First-principles data

[PET-OMat-S+D3(BJ) (machine-learned potential)] CuPt-ordered In2PAs (space group R3m), neutral As vacancy, 28-atom cell, from the pure elements: ΔE_f = 1.98 eV
[DFT-PBE] ordered Mg0.75Zn0.25O (space group R-3m, no. 166), neutral vacancy on the Zn sublattice, 32-atom cell, from the pure elements (remark: doubtful: it includes the strain energy of another functional's geometry): ΔE_f = 4.97 eV
[DFT-r2SCAN] corundum-type V2O3 (space group R-3c, no. 167), neutral vanadium interstitial, 40-atom cell, V-rich (remark: doubtful: it includes the strain energy of another functional's geometry): ΔE_f = 0.03 eV
[DFT-PBEsol] ScHfFe4 (space group F-43m, no. 216), neutral vacancy on the Sc sublattice, 24-atom cell, from the pure elements: ΔE_f = 3.49 eV
[PET-OMat-S (machine-learned potential)] Ga2AlPAs2 (space group I-4m2, no. 119), neutral vacancy on the Al sublattice, under +2% of biaxial strain in the (001) plane (on the ordered crystal's own axes), 30-atom cell, from the pure elements: ΔE_f = 3.75 eV
[DFT-PBEsol] WRe2 (space group P-3m1, no. 164), neutral vacancy on the W sublattice, 24-atom cell, W-rich: ΔE_f = 2.25 eV
[DFT-PBEsol] GeSi2N4 (space group P21/m), neutral N vacancy (site 1 of 4), 28-atom cell, from the pure elements: ΔE_f = 4.50 eV
[PW91] ordered Zr0.5Ti0.5O2 (space group Pnc2, no. 30), neutral Ti antisite on the Zr site, 24-atom cell, from the pure elements (remark: doubtful: it includes the strain energy of another functional's geometry): ΔE_f = 1.55 eV
[DFT-r2SCAN] galena (PbS) (space group Fm-3m), neutral Pb vacancy, 32-atom cell, S-rich: ΔE_f = 1.39 eV
[PBE+D3(BJ)] ordered Hf0.5Ti0.5Se2 (space group P-3m1, no. 164), neutral O interstitial, 24-atom cell, from the pure elements: ΔE_f = -0.99 eV
[DFT-PBEsol] ZnSnO3 (space group R32, no. 155), neutral vacancy on the Sn sublattice, 40-atom cell, from the pure elements: ΔE_f = 9.84 eV
[PBE+D3(BJ)] MoSSe (space group P3m1, no. 156), neutral vacancy on the S sublattice (site 2 of 4), 36-atom cell, from the pure elements: ΔE_f = 3.42 eV
[MACE-MPA-0 (machine-learned potential)] Li2CuO2 (space group Immm, no. 71), neutral vacancy on the O sublattice, 25-atom cell, from the pure elements: ΔE_f = 2.86 eV
[DFT (LDA)] ordered Ge0.625Si0.375 (space group P3m1, no. 156), neutral vacancy on the Ge sublattice (site 5 of 5), 32-atom cell, Si-rich: ΔE_f = 3.20 eV
[PW91] Sc3BiO6 (space group R3, no. 146), neutral vacancy on the Sc sublattice (site 2 of 3), 40-atom cell, from the pure elements (remark: doubtful: it includes the strain energy of another functional's geometry): ΔE_f = 11.51 eV
[PW91] TiWN (space group P3m1, no. 156), neutral vacancy on the W sublattice, 27-atom cell, from the pure elements (remark: doubtful: it includes the strain energy of another functional's geometry): ΔE_f = 1.70 eV
[PET-MAD-S 1.6 (machine-learned potential)] ZrTi3Mo4Si8 (space group C2, no. 5), neutral Zr antisite on the Ti site (site 1 of 2), 32-atom cell, from the pure elements: ΔE_f = -0.06 eV
[rev-vdW-DF2] MoCrS2Se2 (space group P3m1, no. 156), neutral vacancy on the Cr sublattice, 24-atom cell, from the pure elements: ΔE_f = 4.07 eV
[PET-MAD-S 1.6 (machine-learned potential)] TaSn2S5Se, neutral Se vacancy in a sheet, 36-atom cell, from the pure elements: ΔE_f = 1.16 eV
[r2SCAN+D3(BJ)-ATM] Ga3Al3AsSb5 (space group P1), neutral As-on-Sb antisite (site 3 of 5), 24-atom cell, from the pure elements: ΔE_f = -0.55 eV
[MACE-MPA-0+D3(BJ) (machine-learned potential)] MgZn5O6 (space group P3m1, no. 156), neutral vacancy on the O sublattice (site 1 of 6), 36-atom cell, from the pure elements: ΔE_f = 4.31 eV
[SevenNet-l3i5 (machine-learned potential)] ThFe2CSi (space group Cmcm), neutral Si vacancy, 30-atom cell, from the pure elements: ΔE_f = 3.06 eV
[DFT-PBEsol] ordered Ge0.125Si0.875 (space group R3m, no. 160), neutral vacancy on the Si sublattice (site 4 of 7), 32-atom cell, Ge-rich (remark: doubtful: it includes the strain energy of another functional's geometry): ΔE_f = 3.01 eV
[PET-MAD-S 1.6 (machine-learned potential)] B1 ScAs, neutral vacancy on the Sc sublattice, 32-atom cell, As-rich: ΔE_f = 2.13 eV
[DFT-PBEsol] As2Se3, neutral Se vacancy (site 1 of 2) in a sheet, 30-atom cell, As-rich: ΔE_f = 0.70 eV
[PET-OMat-S (machine-learned potential)] ScAlN2 (space group P3m1), neutral Sc vacancy, 36-atom cell, from the pure elements: ΔE_f = 9.71 eV
[DFT-r2SCAN] AlIn5P2As3Sb (space group P1, no. 1), neutral vacancy on the P sublattice (next to 4 In), 36-atom cell, from the pure elements (remark: doubtful): ΔE_f = 2.57 eV
[DFT-PBE] ZrSi5N8 (space group I-4, no. 82), neutral Zr antisite on the Si site (site 2 of 2), 28-atom cell, from the pure elements: ΔE_f = -1.59 eV
[MACE-MPA-0 (machine-learned potential)] RhIr3O8 (space group P2/m), neutral N interstitial, 24-atom cell, from the pure elements: ΔE_f = 3.82 eV
[DFT (LDA)] SnGeSi6O16 (space group C2), neutral O vacancy (site 2 of 8), 24-atom cell, from the pure elements (remark: doubtful: it includes the strain energy of another functional's geometry): ΔE_f = 5.45 eV
[DFT-PBE] GeC7 (space group P-43m), neutral Ge vacancy, 64-atom cell, Ge-rich: ΔE_f = 2.40 eV
[DFT-PBEsol] Ge2SiC (space group Cm, no. 8), neutral vacancy on the Ge sublattice (next to 4 Ge), 32-atom cell, from the pure elements: ΔE_f = 0.50 eV